First-principles data

Within TASK, interstitial H near the interface of pseudomorphic Si on Si0.75Ge0.25(001) (1.3 Å into the Si from interface 1, bonded to 2 Si at charge +1, bonded to 1 Si at charge -1) (remark: one site in one model; the same calculation in HSE06 missed its lab check) is found to have a (+1/-1) charge transition level above the VBM of Si0.75Ge0.25 of 0.47 eV.
Within r2SCAN, a Si vacancy with added 2 H near the interface of HfO2/SiO2 on Si0.75Ge0.25(001) strained to Si (Si0.75Ge0.25 side, 3.1 Å from interface 1, i.e. the upper (001) face of Si0.75Ge0.25 meeting SiO2) (remark: one site in one model; one charge is only metastable; the same calculation in HSE06 missed its lab check) is found to have a (-1/-2) charge transition level above the VBM of Si0.75Ge0.25 of 0.76 eV.
Within r2SCAN, interstitial H near the interface of SiO2 on Si0.75Ge0.25(110) strained to Si (8.5 Å into the Si0.75Ge0.25 from interface 2, bonded to 2 Si at charge +1, bonded to 1 Si at charge -1) (remark: one site in one model; the same calculation in HSE06 missed its lab check) is found to have a (+1/-1) charge transition level above the VBM of Si0.75Ge0.25 of 0.27 eV.